formula, system, functional, remark, result
clean (10-10) surface of AlN, "surface N atom (bonded to 3 Al, and to Ti of the adsorbate; 0.2 Å above the adsorbate-free surface's top heavy atom) beside the adsorbed product of the step Ti(NMe2)4 → Ti(NMe2)3* + NMe2*, 1.08 nm⁻² coverage", PBEsol ΔSCF on r2SCAN+rVV10 geometries, "its lab check passed, but had no case like this; the product may have lower forms", "core-level N 1s binding energy (from the vacuum level of the adsorbate-free surface, calibrated to one measured line) 401.64 eV; core-level N 1s binding-energy shift (relative to the substrate's own line) 0.29 eV"
hydroxylated m-HfO2(001) slab with 7.6 bridge-bonded OH per nm² of surface, "N atom (in C11H24N3Zr; bonded to 2 C and Zr) of reacted ZrCp(NMe2)3 (turned into C11H24N3Zr (with H from the slab, on Hf and O)), 0.95 nm⁻² coverage", HSE06 ΔSCF on r2SCAN+rVV10 geometries, "its lab check passed, but had no case like this; other products may be lower", "core-level N 1s binding energy (from the vacuum level of the adsorbate-free surface, calibrated to one measured line) 402.64 eV"
(10-10)-oriented GaN whose outermost Ga atoms each carry one NH2 and whose outermost N atoms each carry one H, "surface N atom (bonded to 2 H, and to O of the adsorbate; donating an H bond to N; 1.8 Å above the adsorbate-free surface's top heavy atom) beside reacted O3 (split into H2NO (with NH2 from the slab, with no bond to the surface) and O2 (on Ga)), 1.01 nm⁻² coverage", HSE06 ΔSCF on r2SCAN+rVV10 geometries, "its lab check passed, but had no case like this; other products may be lower; less sure, as electrons probably drifted into a level that the hole pulls down", "core-level N 1s binding energy (from the vacuum level of the adsorbate-free surface, calibrated to one measured line) 404.87 eV; core-level N 1s binding-energy shift (relative to the substrate's own line) 3.69 eV"
clean Al(111), "N atom (bonded to 2 C and Zr; one of 2 alike) of intact adsorbed Zr(NMe2)4, 0.91 nm⁻² coverage", r2SCAN ΔSCF on r2SCAN+rVV10 geometries, "its lab check passed, but had no case like this; the hole is probably overscreened in this small cell; a charge-transfer final state, so the main line may lie higher", "core-level N 1s binding energy (from the Fermi level, calibrated to one measured line) 398.45 eV"
m-ZrO2(010) with TiN(001) top and bottom electrodes and 5.5 additional O atoms per nm², N atom (bonded to 1 B at 1.44 Å and 5 Ti at 2.12 to 2.43 Å; bonded to the added B; in the electrode's outer plane) at interstitial B (1.2 Å outside the electrode's outer plane) in a stack, r2SCAN ΔSCF, atoms' shifts narrowly missed their lab check; one small model of the interface; includes a wider rearrangement of the stack, "core-level N 1s binding energy (from the Fermi level, calibrated to one measured line) 397.06 eV; core-level N 1s binding-energy shift (relative to the mean line inside the electrode without the defect) -0.12 eV"
clean β-Si3N4(0001) slab, "surface N atom (bonded to Si, and to S of the adsorbate; 1.1 Å above the adsorbate-free surface's top heavy atom; one of 2 alike) beside reacted SF6 (split into F2S (on N) and 4 × F (on Si)), 0.67 nm⁻² coverage", r2SCAN ΔSCF on r2SCAN+rVV10 geometries, "its lab check passed, but had no case like this; the surface is metastable, as it has a lower form; other products may be lower", "core-level N 1s binding energy (from the vacuum level of the adsorbate-free surface, calibrated to one measured line) 403.96 eV; core-level N 1s binding-energy shift (relative to the substrate's own line) 1.32 eV; initial-state part of the N 1s shift (relative to the substrate's own line) 0.77 eV; final-state (screening) part of the N 1s shift (relative to the substrate's own line) 0.55 eV"
amorphous In3GaZn2O8 with an amorphous Al2O3 overlayer, added N atom (bonded to 4 Al at 1.80 to 1.99 Å; 5.3 Å into the amorphous Al2O3 from the interface) at an O vacancy with added N (charge -1; 5.3 Å into the amorphous Al2O3 from the interface) in a stack, HSE06 ΔSCF, atoms' shifts narrowly missed their lab check; one small model of the interface, "core-level N 1s binding energy (on a scale that puts the mean O 1s line of the amorphous Al2O3 at 531 eV, calibrated to one measured line of each element) 395.08 eV"
clean (100) surface of TiN, "surface N atom (bonded to 5 Ti, and to Si of the adsorbate; level with the adsorbate-free surface's top heavy atom) beside intact adsorbed SiH3(NMe2), 0.86 nm⁻² coverage", PBEsol ΔSCF on r2SCAN+rVV10 geometries, "its lab check passed, but had no case like this", "core-level N 1s binding energy (from the Fermi level, calibrated to one measured line) 397.60 eV; core-level N 1s binding-energy shift (relative to the substrate's own line) 0.17 eV"
unpassivated germanium (100) in the p(2×2) tilted-dimer structure, "N atom (in NH; bonded to H, and to 2 Ge of the surface) of reacted NH (inserted into a surface Ge-Ge bond), 0.78 nm⁻² coverage", PBEsol ΔSCF on r2SCAN+rVV10 geometries, other products may be lower, "core-level N 1s binding energy (from the vacuum level of the adsorbate-free surface, calibrated to one measured line) 401.96 eV"
OH-terminated α-cristobalite SiO2(101) bearing 4.9 single Si–OH groups per square nanometer, "N atom (in a molecule with no bond to the surface; bonded to H, N and C; accepting an H bond from O) of intact adsorbed tBuNHNH2, 0.61 nm⁻² coverage", HSE06 ΔSCF on r2SCAN+rVV10 geometries, "its lab check passed, but had no case like this", "core-level N 1s binding energy (from the vacuum level of the adsorbate-free surface, calibrated to one measured line) 406.10 eV"
Si(001) with an overlayer of SiO2 (model 3), added N atom (bonded to 1 H at 1.01 Å and 2 Si at 1.68 to 1.71 Å; 1.1 Å into the Si from the interface) at a regular Si-Si bond with added NH (charge 0; 1.2 Å into the Si from the interface) in a stack, PBEsol ΔSCF on HSE06 geometries, atoms' shifts narrowly missed their lab check; one small model of the interface, "core-level N 1s binding energy (from the valence band maximum of Si, calibrated to one measured line) 397.45 eV"
"hydroxylated α-Al2O3(1-102), with 4.1 terminal OH and 4.1 bridging OH per nm²", "N atom (bonded to 2 H and C, and to Al of the surface; donating 2 H bonds to O) of intact adsorbed aniline, coverage 0.82 per nm²", HSE06 ΔSCF on r2SCAN+rVV10 geometries, -, "core-level N 1s binding energy (from the vacuum level of the adsorbate-free surface, calibrated to one measured line) 404.60 eV"
clean Pt(111), "N atom (in H3N2; bonded to 2 H and N, and to Pt of the surface) of the adsorbed product of the step N2H4 → NHNH2* + H* (N2H4 dissociates at a bond to H), 0.94 nm⁻² coverage", r2SCAN ΔSCF on r2SCAN+rVV10 geometries, the program warned about the relaxation's electronic state; the product may have lower forms, "core-level N 1s binding energy (from the Fermi level, calibrated to one measured line) 400.65 eV"
"hydroxylated anatase TiO2(001), with 4.7 terminal OH per nm²", "N atom (in C7H20NSi, which has no bond to the surface; bonded to H, 2 C and Si; donating an H bond to O) of reacted SiMe3(NEt2) (turned into C7H20NSi (with H from the slab, with no bond to the surface)), coverage 0.78 per nm²", r2SCAN ΔSCF on r2SCAN+rVV10 geometries, "its lab check passed, but had no case like this; the real surface's full reconstruction is left out; other products may be lower", "core-level N 1s binding energy (from the vacuum level of the adsorbate-free surface, calibrated to one measured line) 406.39 eV"